First-principles data

chalcopyrite CdGeAs2, Ir-for-Ge substitution, 1 in 8 by LDA (remark: doubtful: it includes the strain energy of another functional's geometry) -> ΔE_sub 1.55 eV
MgGeO3 ilmenite, Co-for-Mg substitution, 1 in 8 by HSE06 (remark: doubtful: it includes the strain energy of another functional's geometry) -> ΔE_sub 2.63 eV